Calculated properties

* EuB2H6 (C2/m): r²SCAN volume 8.5 Å³/atom
* CdSr2AsP (Cmc2_1): r2SCAN+rVV10 electrons per atom (filled shells, Cd 4d) 10, band centre from the valence band top (filled shells, Cd 4d) -8.66 eV, electrons per atom (filled shells, As 4s) 1.8, band centre from the valence band top (filled shells, As 4s) -9.84 eV, electrons per atom (filled shells, As 4p) 4.8, band centre from the valence band top (filled shells, As 4p) -1.53 eV
* FePuC2 (P4/nmm): r²SCAN volume 11.8 Å³/atom
* Al6Cu6Y (Immm): r²SCAN reflectance (450 nm) 54 %, reflectance (550 nm) 57 %, reflectance (633 nm) 56 %, reflectance (650 nm) 56 %
* Fe2VGa (Fm-3m): r²SCAN elastic constant (C11) 244 GPa, elastic constant (C12) 116 GPa, elastic constant (C44) 128 GPa
* KCdCoCl5 (C2/c): r2SCAN+U+rVV10 shifted to the HSE06 gap refractive index at 589 nm (nearly perpendicular to the bc plane) 1.74, refractive index at 589 nm (along b) 1.76, refractive index at 589 nm (at 8° from c) 1.77
* SiO2 (C2/c): r²SCAN electrons per atom (filled shells, Si 3p) 0.9, band centre from the valence band top (filled shells, Si 3p) -4.64 eV, electrons per atom (filled shells, O 2p) 5.2, band centre from the valence band top (filled shells, O 2p) -2.76 eV
* Y2TeS2 (P-3m1): r2SCAN+rVV10 electron mass (in the ab plane) 0.58 m_e, electron mass (along c) 0.89 m_e
* BeTlKF6 (P2_1/m): r²SCAN electron density of states mass 0.88 m_e, effective density of conduction states at 300 K 2.1e+19 per cm³, distance to the next conduction band 1.54 eV, hole mass 10 m_e, hole density of states mass 13 m_e, effective density of valence states at 300 K 1.1e+21 per cm³
* TlNa2KCl4 (P2/m): r2SCAN+rVV10 electron density of states mass 0.98 m_e, effective density of conduction states at 300 K 2.4e+19 per cm³, distance to the next conduction band 1.04 eV, hole mass 1.6 m_e, hole density of states mass 3.1 m_e, effective density of valence states at 300 K 1.4e+20 per cm³
* CaFeIn4 (Pmma): r²SCAN nearest neighbours (Fe–In) 2.62 Å, nearest neighbours (Ca–Fe) 3.16 Å
* SrSO4 (I4_1/a): r²SCAN electrons per atom (filled shells, S 3p) 1.2, band centre from the valence band top (filled shells, S 3p) -6.11 eV, electrons per atom (filled shells, O 2p) 5.0, band centre from the valence band top (filled shells, O 2p) -2.77 eV
* Ga2BaGeO6 (C2/c): r2SCAN shifted to the HSE06 gap onset of direct absorption at 1 per μm 4.52 eV, calculated onset above band gap 0.20 eV, onset of direct absorption at 10 per μm 5.54 eV, direct absorption at 589 nm 0.00 per μm, efficiency of an ideal solar cell 0.5 μm thick by direct absorption 0.0 %
* Cr4CdCuO8 (I-4m2): r2SCAN+U shifted to the HSE06 gap calculated onset above band gap 0.08 eV, onset of direct absorption at 10 per μm 2.34 eV, direct absorption at 589 nm 0.00 per μm, efficiency of an ideal solar cell 0.5 μm thick by direct absorption 15.7 %
* Al3ZnSc6 (P2_1/m): r²SCAN mean Bader charge (Sc) 1.21 e, mean Bader charge (Zn) -1.95 e, mean Bader charge (Al) -1.78 e
* C5H4CuO4 (P4_12_12): HSE06 calculated band gap 4.12 eV
* Li3CsCl4 (Cmcm): r2SCAN shifted to the HSE06 gap onset of direct absorption at 1 per μm 6.92 eV, calculated onset above band gap 0.15 eV, onset of direct absorption at 10 per μm 7.49 eV, direct absorption at 589 nm 0.00 per μm, efficiency of an ideal solar cell 0.5 μm thick by direct absorption 0.0 %
* Ga4MgS7 (Pmn2_1): r²SCAN bulk over shear modulus 1.41, longitudinal sound speed 4.25 km/s, transverse sound speed 2.57 km/s, mean sound speed 2.84 km/s, Debye temperature 294 K, minimum lattice thermal conductivity 0.63 W/(m K)
* NaAl2WO6 (C2/c): r2SCAN+U distance to the next valence band of its spin 0.00 eV
* Cu4PdCa (P-6m2): r²SCAN width of hyperbolic range 0.00 eV, mean interband ε2 from 800 to 2500 nm 31
* NiMgAs (Pnma): r²SCAN nearest neighbours (Ni–As) 2.38 Å, nearest neighbours (Mg–As) 2.75 Å
* SnZnAu4La2 (P-3m1), Sn-119 Moessbauer spectrometry: r²SCAN isomer shift against CaSnO3 or SnO2 (Sn) 1.88 mm/s, quadrupole splitting (Sn) 0.64 mm/s, field gradient Vzz (Sn) -7.73 ×10²¹ V/m², field gradient's asymmetry (Sn) 0.00
* TlN2O6 (P1): r²SCAN r2SCAN gap without the coupling 2.62 eV
* CsLiReCl6 (P312): r2SCAN+rVV10 net magnetic moment 0.00 μB/atom
* Ga3ZnCu4La2 (P-4m2): r²SCAN plasma frequency 4.21 eV, rms Fermi velocity 4.20 ×10⁵ m/s, resistivity times mean free path 13.2 ×10⁻¹⁶ Ω m², lowest plasma frequency 3.36 eV, highest plasma frequency 4.58 eV, resistivity times mean free path along best axis 11.2 ×10⁻¹⁶ Ω m²
* La2AcO4Br (P4/mmm): r²SCAN electron mass (in the ab plane) 0.41 m_e, electron mass (along c) 2.3 m_e
* Zn2AgMg4Ba (R-3m): r²SCAN states at the Fermi level per eV per atom of its element (Ba 5d) 1.31, states at the Fermi level per eV per atom of its element (Ag 4d) 0.020, states at the Fermi level per eV per atom of its element (Zn 3d) 0.004
* Al7Zn2Mo2 (C2/m): r²SCAN colour CIELAB (L*) 75, colour CIELAB (a*) -3, colour CIELAB (b*) -1, colour CIELAB (C*) 3
* NbCrSe4S (P2_1/m): r2SCAN+rVV10 field gradient Vzz (Cr) 1.83 ×10²¹ V/m², field gradient's asymmetry (Cr) 0.31, quadrupole coupling size (Cr) 6.65 MHz, highest NQR line (Cr) 3.38 MHz, field gradient Vzz (Nb) 2.63 ×10²¹ V/m², field gradient's asymmetry (Nb) 0.31
* CaTl3Cs3Cl8 (R-3m): r²SCAN r2SCAN gap without the coupling 4.19 eV
* GaInMgTe4 (I-4): HSE06 calculated least direct gap 2.16 eV, calculated band gap with spin-orbit coupling 1.85 eV, calculated least direct gap with spin-orbit coupling 1.85 eV
* VSnSbO6 (P-31c): r2SCAN+U shifted to the HSE06 gap refractive index at long wavelengths 2.06, electronic permittivity 4.26, refractive index at 589 nm 2.13, birefringence at long wavelengths 0.128, birefringence at 589 nm 0.153, onset of direct absorption at 1 per μm 2.89 eV